At the r2SCAN level, the Σ21 (541)[-111] symmetric tilt grain boundary in fcc Al (remark: this method missed its lab check) shows an interfacial energy of the grain boundary of 0.603 J/m2 and an areal excess volume of 0.40 angstrom. At the r2SCAN level, the (-1 -1 2 1)/(-1 1 0 0) asymmetric grain boundary (37°) in hcp Ru (remark: not checked against measurements) shows an interfacial energy of the grain boundary of 2.28 J/m2. At the RPBE level, the Σ3 (110) twist grain boundary in bcc W (remark: the same calculation in r2SCAN missed its lab check) shows a specific grain boundary energy of 0.760 J/m2. According to PBEsol, the Σ9 (110) twist grain boundary in fcc Ir (remark: the same calculation in r2SCAN missed its lab check) has a specific grain boundary energy of 2.203 J/m2. According to RPBE, the Σ41 (540)[001] symmetric tilt grain boundary in CsCl-type RhAl (remark: not checked against measurements; a lower structure may exist) has a specific grain boundary energy of 1.137 J/m2. At the HSE06 level, the Σ19 (116)[1-10] symmetric tilt grain boundary in diamond-cubic Si (remark: not checked against measurements; a lower structure may exist; may depend on the cell's size) shows a specific grain boundary energy of 0.914 J/m2. At the RPBE level, the Σ13 (510)[001] symmetric tilt grain boundary in fcc Au (remark: the same calculation in r2SCAN missed its lab check) shows a specific grain boundary energy of 0.342 J/m2. According to r2SCAN, the Σ3 (55-1)/(117)[1-10] asymmetric tilt grain boundary in fcc Rh (remark: this method missed its lab check) has an interfacial energy of the grain boundary of 1.04 J/m2 and an areal excess volume of 0.20 angstrom. According to r2SCAN, a (11-28) twin in TaN (WC prototype) (remark: not checked against measurements) has a specific grain boundary energy of 2.765 J/m2 and a volume expansion per unit grain boundary area of 0.35 angstrom. According to PBEsol, the asymmetric 44.4° grain boundary (1 -11 5)/(-1 -1 1) (Σ21) in CsCl-type NiAl (remark: not checked against measurements) has an interfacial energy of the grain boundary of 1.22 J/m2. According to PBEsol, the Σ17 (223)[1-10] symmetric tilt grain boundary in fcc Cu (remark: the same calculation in r2SCAN missed its lab check; may depend on the cell's size) has a specific grain boundary energy of 0.722 J/m2. According to r2SCAN, the Σ13 (320)[001] symmetric tilt grain boundary in bcc Mo (remark: this method missed its lab check) has an interfacial energy of the grain boundary of 1.925 J/m2 and an areal excess volume of 0.20 angstrom.